Cu8CaBaP4 (space group C2/m) by TASK -> calculated energy band gap 0.00 eV
ordered Sn0.5Ge0.5Te (space group R3m), 2D slab, 1L by hybrid DFT (HSE06) -> calculated Eg^dir 1.480 eV
Ga7As2Sb5 (space group Cm) by DFT (PBEsol) -> calculated energy separation between the highest filled and lowest empty states 0.000 eV
lanthanum zirconate pyrochlore, point defect Te_Zr, 1 in every 8 substituted by hybrid DFT (HSE06) -> lattice parameter a 10.82 Å, average distance from the impurity site to the 6 nearest atoms 2.186 Å, change in cell volume per atom 0.990 %
NbTaHf2C4 (space group R-3m), neutral point defect V_Nb, supercell of 32 atoms by DFT (r2SCAN) -> N(E) within ~0.4 eV of EF 0.232 states/eV per atom
Na3TeH (space group P63/mmc), point defect As_Te, 1 in every 6 substituted by PBEsol+SOC -> total spin magnetic moment of the cell 0.971 μ_B, largest local spin magnetic moment μ_spin 0.278 μ_B, largest absolute orbital contribution to an atom's magnetic moment 0.067 μ_B
lead dioxide (space group Pnma), point defect Li_Pb, 1 in every 8 substituted by r²SCAN+SOC -> N(E) within ~0.4 eV of EF 0.905 states/eV per atom
Sn5As4P (space group I4/mmm) by PET-MAD-S 1.6 (machine-learned potential) -> K0 69 GPa
CaMgP2Se6, neutral Se vacancy in a sheet, 30-atom cell, from the pure elements by AM05 (remark: doubtful: it includes the strain energy of another functional's geometry) -> formation energy E_f 1.05 eV
InPd12Sb3 (space group P4/mmm) by DFT (r2SCAN) -> N(E) within ~0.4 eV of EF 0.438 states/eV per atom
Sc4YMgSe8 (space group R3m), neutral point defect Mg_Se (next to 1 Mg and 3 Sc), 28-atom cell, chemical potentials of the pure elements by DFT (LDA) (remark: doubtful: it includes the strain energy of another functional's geometry) -> formation energy E_f 4.27 eV
β-Al9Mn3Si, point defect Pb_Al (13-fold site), 1 in every 18 substituted by PBEsol+DMFT -> maximum dynamically screened moment of a d shell in the paramagnetic state 1.159 μ_B, largest instantaneous d-electron local moment 2.203 μ_B
YLa4Se5 (space group I4/m), (001) surface plane, 6.0 Å slab by SevenNet-l3i5 (machine-learned potential) -> E_surf 0.41 J m⁻²
Cu2Ni2Ru (space group R-3m), (10-11) surface plane, 8.8 Å slab by TM -> N(E) within ~0.2 eV of EF 1.158 states/eV per atom
Co2DyGe2 (space group I4/mmm) by HSEsol -> N(E) within ~0.2 eV of EF 0.239 states/eV per atom, spin polarisation in the vicinity of the Fermi level -1.77 %, largest local spin magnetic moment μ_spin 5.051 μ_B
CuNi (space group P63/mmc), (10-10) surface plane, 4.3 Å slab by DFT (LDA) -> WF 5.32 eV